Computed values

Q: What does revPBE give for a (11-20)-oriented surface of MgCdZn<sub>2</sub>S<sub>4</sub> (P3m1, no. 156) (film thickness 9.8 Å)?
A: The ionization energy is 5.95 eV.